Computed values

[HSE06] MgNi4As2 (space group P42/mnm), neutral Ni-on-Mg antisite, 28-atom cell: average DOS within approximately ±0.4 eV of the Fermi level = 0.400 states/eV per atom
[PBEsol] Y₄Ir₃Au (space group #123), Ta_Y center (13-fold site), 6.25% Ta-doped: average DOS within approximately ±0.4 eV of the Fermi level = 0.558 states/eV per atom
[r2SCAN] Hf₆VC₇ (space group #12), neutral Va_Hf center (site 3 of 3), 42 atoms/cell (remark: doubtful: the average over energy may be far from the value at the Fermi level itself, and can even change the other way): average DOS within approximately ±0.4 eV of the Fermi level = 0.211 states/eV per atom
[HISS] WRh₅ (space group #189), neutral v_Rh center (next to 9 Rh and 3 W), 36 atoms/cell: average DOS within approximately ±0.4 eV of the Fermi level = 0.655 states/eV per atom
[LDA] Ti₂CF₂, neutral v_Ti center in a sheet, 45 atoms/cell: average DOS within approximately ±0.4 eV of the Fermi level = 0.318 states/eV per atom
[HSE03] HfZrInAl (space group #99), Sn_In center, substituted fraction x = 1/8: average DOS within approximately ±0.4 eV of the Fermi level = 0.551 states/eV per atom
[PBEsol] BaRuCoO₅ (space group #15) (remark: doubtful): average DOS within approximately ±0.4 eV of the Fermi level = 0.538 states/eV per atom, spin polarization near E_F = -20.20 %, largest atomic spin magnetic moment = 2.175 μB
[HSE06] Sr2Ag3GaAl4 (space group P-4m2), Zr substituting for Sr, 12.5% Zr: average DOS within approximately ±0.4 eV of the Fermi level = 0.358 states/eV per atom
[r2SCAN+D3(BJ)-ATM] CaPtSiGe₂ (space group #107), La_Ca center, 20% La-doped: average DOS within approximately ±0.4 eV of the Fermi level = 0.293 states/eV per atom
[LDA+SOC] Co₂CrS₄ (space group #111): average DOS within approximately ±0.4 eV of the Fermi level = 0.867 states/eV per atom, largest atomic spin magnetic moment = 0.430 μB, maximum absolute site-resolved orbital moment m_orb = 0.014 μB
[PBEsol] Ti2GaC (space group R-3m), neutral C vacancy, 28-atom cell: average DOS within approximately ±0.4 eV of the Fermi level = 0.533 states/eV per atom
[r2SCAN] Y4Rh (space group I-42d), Pd substituting for Rh, 1 in 6 (remark: doubtful): average DOS within approximately ±0.4 eV of the Fermi level = 0.971 states/eV per atom, spin polarization near E_F = 7.25 %, total magnetization of the cell = 6.189 μB, largest atomic spin magnetic moment = 0.092 μB